Simulation summary

r2SCAN+rVV10//rev-vdW-DF2 gives an adlayer of Cp on Rh(211) (1.07 nm² cell) (remark: not checked against measurements; a forced packing, past saturation; the slab's lower magnetic state isn't used) a mean reaction energy per adsorbate for forming the adlayer from CH4(g) and H2(g), at 4.7 nm⁻² of 5.50 eV.

optB88-vdW//rev-vdW-DF2 gives an adlayer of dmap on Ni(111) (0.85 nm² cell, dmap: 1-dimethylamino-2-propoxide) (remark: not checked against measurements) an adlayer formation energy per adsorbate at 1.2 nm⁻², from CH4(g), H2O(g), NH3(g) and H2(g) of 2.91 eV, an adlayer formation energy per adsorbate at 2.4 nm⁻², from CH4(g), H2O(g), NH3(g) and H2(g) of 3.29 eV, an adlayer formation energy per adsorbate at 3.5 nm⁻², from CH4(g), H2O(g), NH3(g) and H2(g) of 3.63 eV and an adlayer formation energy per adsorbate at 4.7 nm⁻², from CH4(g), H2O(g), NH3(g) and H2(g) of 3.93 eV.

RPBE//rev-vdW-DF2 predicts that P adatom layer on the (0001) face of cobalt (0.85 nm² cell) (remark: not checked against measurements) has a mean reaction energy per adsorbate for forming the adlayer from PH3(g) and H2(g), at 1.2 nm⁻² of -0.98 eV, a mean reaction energy per adsorbate for forming the adlayer from PH3(g) and H2(g), at 4.7 nm⁻² of -0.94 eV, a mean reaction energy per adsorbate for forming the adlayer from PH3(g) and H2(g), at 7.1 nm⁻² of -0.87 eV, a mean reaction energy per adsorbate for forming the adlayer from PH3(g) and H2(g), at 9.4 nm⁻² of -0.80 eV, a mean reaction energy per adsorbate for forming the adlayer from PH3(g) and H2(g), at 10.6 nm⁻² of -0.75 eV and a mean reaction energy per adsorbate for forming the adlayer from PH3(g) and H2(g), at 11.8 nm⁻² of -0.72 eV.

r2SCAN+rVV10//rev-vdW-DF2 gives an atomic I adlayer on Si-terminated HfSi(210) (b < c < a) (1.07 nm² cell) (remark: not checked against measurements; at best metastable in rev-vdW-DF2) an average formation energy per adsorbate at a coverage of 8.4 nm⁻², relative to gas-phase I2 of -1.27 eV.

optB88-vdW//rev-vdW-DF2 gives Al(CH3) adlayer on the Ir(111) surface (1.03 nm² cell) (remark: not checked against measurements; a forced packing, past saturation) an E_f per adsorbate at 11.6 nm⁻² (average, referenced to Al(s), CH4(g) and H2(g)) of -0.77 eV.

rev-vdW-DF2 predicts that an adlayer of Cp on Si/Ti-terminated C54-TiSi2(131) (axes a < b < c) (1.11 nm² cell) (remark: not checked against measurements) has a mean reaction energy per adsorbate for forming the adlayer from CH4(g) and H2(g), at 0.9 nm⁻² of 3.81 eV, a mean reaction energy per adsorbate for forming the adlayer from CH4(g) and H2(g), at 1.8 nm⁻² of 3.90 eV, a mean reaction energy per adsorbate for forming the adlayer from CH4(g) and H2(g), at 2.7 nm⁻² of 4.39 eV and a mean reaction energy per adsorbate for forming the adlayer from CH4(g) and H2(g), at 3.6 nm⁻² of 4.72 eV.

RPBE//rev-vdW-DF2 gives an adlayer of MoCp on Mo/N-terminated β-Mo2N(001) (1.08 nm² cell) (remark: not checked against measurements; a forced packing, past saturation) an E_f per adsorbate at 5.6 nm⁻² (average, referenced to Mo(s), CH4(g) and H2(g)) of 7.91 eV.

RPBE//rev-vdW-DF2 gives an adlayer of OH on Si-terminated TiSi(210) (axes b < c < a) (0.97 nm² cell) (remark: not checked against measurements; at best metastable in rev-vdW-DF2) a mean reaction energy per adsorbate for forming the adlayer from H2O(g) and H2(g), at 8.2 nm⁻² of -0.45 eV and a mean reaction energy per adsorbate for forming the adlayer from H2O(g) and H2(g), at 10.3 nm⁻² of -0.38 eV.

optB88-vdW//rev-vdW-DF2 predicts that CH3O adlayer on the Ru(10-11) surface (0.93 nm² cell) has a mean formation energy per adsorbate at 9.7 per nm², referenced to CH4(g), H2O(g) and H2(g) of 0.50 eV and a mean formation energy per adsorbate at 10.8 per nm², referenced to CH4(g), H2O(g) and H2(g) of 0.78 eV.

RPBE//rev-vdW-DF2 predicts that an adlayer of SiCl on Si-terminated IrSi(011) (axes b < a < c) (1.57 nm² cell) (remark: not checked against measurements; at best metastable in rev-vdW-DF2) has a mean formation energy per adsorbate at 8.9 per nm², referenced to SiH4(g), HCl(g) and H2(g) of -0.88 eV.

RPBE//rev-vdW-DF2 predicts that an adlayer of Me-amd on Al-terminated θ-CuAl2(001) (1.83 nm² cell, Me-amd: N,N'-dimethylacetamidinate) (remark: not checked against measurements) has a mean formation energy per adsorbate at 3.8 per nm², referenced to CH4(g), NH3(g) and H2(g) of 5.41 eV.

rev-vdW-DF2 predicts that an adlayer of Cp on Si-terminated TaSi2(10-12) (1.53 nm² cell) (remark: not checked against measurements) has a mean reaction energy per adsorbate for forming the adlayer from CH4(g) and H2(g), at 4.6 nm⁻² of 5.73 eV, a mean reaction energy per adsorbate for forming the adlayer from CH4(g) and H2(g), at 5.2 nm⁻² of 5.91 eV and a mean reaction energy per adsorbate for forming the adlayer from CH4(g) and H2(g), at 5.9 nm⁻² of 6.11 eV.